Simulation summary

Compound	Space group	System	Functional	Remark	Result
WTaS4	P-6m2, No. 187	-	rev-vdW-DF2	-	volume 19 Å³ per atom
MnCs2Se2O6	R-3m, No. 166	-	PBE+U	-	largest spin moment on one atom 4.650 μB
ordered In0.5Ga0.5S	-	atomically thin sheet, with the lattice vectors of InGaSe2	PBE+SOC	doubtful	hole mass (harmonic mean over directions) 2.642 m_e
silicon carbide	Pmma, No. 51	-	PBE	-	density of states within about 0.2 eV of the Fermi level 0.199 states/eV per atom; mean Fermi velocity 7.955 10⁵ m/s
potassium fluoride	Fm-3m, No. 225	at p = 12 GPa	PBE	-	mean electron effective mass 0.53 electron masses
Al2BiTiO6	P4/mmm, No. 123	-	PBEsol	-	net magnetic moment 0.1 μB per atom
yttrium orthoaluminate	Imma, No. 74	-	r2SCAN	without LO-TO splitting	highest zone-center phonon frequency 777 cm⁻¹
ordered MgS0.75Te0.25	P3m1, No. 156	-	r2SCAN	-	elastic constant C33 88.51 GPa; elastic constant C44 15.37 GPa; Poisson's ratio (Hill average) 0.342; longitudinal speed of sound in a polycrystal 5.399 km/s; transverse speed of sound in a polycrystal 2.649 km/s; elastic Debye temperature 302.7 K
MnNbO4	Cmmm	-	PBE	not the ground state	volume 12 Å³ per atom
MoNbS4	-	atomically thin sheet, +3% in-plane uniaxial strain perpendicular to the shortest lattice vector, other dimensions fixed	r2SCAN	-	work function 6.2 eV
GaCo3Nd3	Cmcm, No. 63	-	PBE	-	formation energy -0.2 eV per atom
Ga7Te10	R32, No. 155	at p = 4 GPa	PBEsol	-	hole mass (harmonic mean over directions) 1.029 m_e
SnSi5C6	Cm, No. 8	(001)-plane biaxial strain: +2.4%	HSE06@PBE	-	calculated band gap 1.9 eV
BiPb2InO6	Fm-3m, No. 225	-	PBE	-	lowest optical phonon at the zone centre (negative if imaginary) -217.2 cm⁻¹
BiLaBaI8	C2, No. 5	-	PBEsol	-	mean electron effective mass 0.49 electron masses
ordered AlSb0.25P0.75	P-43m, No. 215	+2% uniaxial strain parallel to [001]	PBE	-	lowest optical phonon at the zone centre (negative if imaginary) 101.7 cm⁻¹